trigonal GaInMnF₆ (space group P312), (21̄1̄4) facet, F termination above MnInGaF₄, from the bulk band edges
functional: HSE06
ionization energy: 6.87 eV

tetragonal Ti₂Ca₃O₇ (space group I4/mmm), (100) facet, Ti2Ca3O7 termination above Ti2Ca3O7, from the bulk band edges
functional: r²SCAN
ionization energy: 5.14 eV

cubic Mo₂ZnO₄ (space group Fd3̄m), (110) facet, a half-occupied layer of MoO₂ termination above ZnMoO₂, MoO₂ and ZnMoO₂, from the bulk band edges
functional: HSE06
ionization energy: 4.53 eV

melilite-type CuBa₂Ge₂O₇, (110) facet, GeO termination above 2 O, from the bulk band edges
functional: r²SCAN
ionization energy: 6.09 eV

tetragonal Ag₂ZnP₂O₇ (silver zinc pyrophosphate) (space group P4₂/mnm), (001) facet, a half-occupied layer of Ag termination above 7 O, from the bulk band edges
functional: r²SCAN
ionization energy: 5.43 eV

monoclinic ordered Cs₀.₄Li₀.₆I (space group C2/m), (001) facet, a half-occupied layer of I termination above I and Li, from the bulk band edges
functional: HSE06
ionization energy: 7.39 eV

Bi6SeO12 (space group R-3), (10-11) surface, ending in O over Se, from the bulk band edges
functional: r²SCAN
ionization energy: 6.17 eV

orthorhombic Hg₂AgBS₄ (space group Pmn2₁), (110) facet, Ag termination above S, from the bulk band edges
functional: r²SCAN
ionization energy: 5.56 eV

GeF2 (space group P212121), (101) surface, ending in Ge over F, from the bulk band edges
functional: r2SCAN+rVV10
ionization energy: 6.82 eV

tetragonal C₂₄H₂₀BNa (sodium tetraphenylborate) (space group I4̄2m), (100) facet, 2 H termination above 2 H, 2 C, 2 H, 2 C, 2 C and 2 C, from the bulk band edges
functional: r2SCAN+rVV10
ionization energy: 5.50 eV

orthorhombic Y₃SbO₇ (space group Cmcm), (001) facet, Y₂O₃ termination above 2 O, from the bulk band edges
functional: r²SCAN
ionization energy: 4.77 eV

orthorhombic ScGdS₃ (space group Pnma), (121) facet, S termination above 2 S, from the bulk band edges
functional: r²SCAN
ionization energy: 6.19 eV

cubic thulium oxide, (110) facet, Tm termination above 3 O, from the bulk band edges
functional: HSE06
remark: 4f levels left out
ionization energy: 5.94 eV

cubic Zn₄P₆N₁₂Te (space group I4̄3m), (211) facet, a half-occupied layer of N termination above N, from the bulk band edges
functional: r²SCAN
ionization energy: 6.85 eV

tetragonal Au₂BaS₂ (space group I4₁/amd), (001) facet, a half-occupied layer of Au termination above BaS₂, from the bulk band edges
functional: r2SCAN+rVV10
ionization energy: 4.70 eV

ZnMnAl4Se8 (space group P-4), (001) surface, ending in half a plane of Al over 2 Se and ZnAl, from the bulk band edges
functional: HSE06
ionization energy: 7.65 eV

monoclinic GdKGeS₄ (space group P2₁), (104̄) facet, K (out of K₂Gd₂) termination above S, a half-occupied layer of K₂Gd₂, Ge, 3 S, S, 3 S, Ge, KGd₂ (out of K₂Gd₂) and Ge, from the bulk band edges
functional: HSE06
ionization energy: 4.60 eV

tetragonal Bi₂NdO₄Cl (space group P4/mmm), (114) facet, BiO₂ termination above NdCl, from the bulk band edges
functional: HSE06
remark: 4f levels left out
ionization energy: 6.13 eV

MgSe2O5 (space group Pbcn), (110) surface, ending in O over Mg, from the bulk band edges
functional: HSE06
ionization energy: 7.12 eV

chondrodite Mg₅Si₂O₈F₂, (102̄) facet, Mg termination above F and O, from the bulk band edges
functional: HSE06
ionization energy: 6.70 eV

orthorhombic BiCa₂Na₃O₆ (space group Fddd), (001) facet, Na termination above CaO₂, from the bulk band edges
functional: HSE06
ionization energy: 5.39 eV

monoclinic C₂H₄O₆P₂Sn₂ (space group P2₁/c), (010) facet, O termination above O and Sn, from the bulk band edges
functional: r2SCAN+rVV10
ionization energy: 5.53 eV

antiperovskite potassium auride oxide, (210) facet, KAu termination above K₂O, from the bulk band edges
functional: HSE06
ionization energy: 3.25 eV

rhombohedral MoGaF₆ (space group R3̄), (011̄2) facet, F termination above 2 F, from the bulk band edges
functional: HSE06
ionization energy: 8.67 eV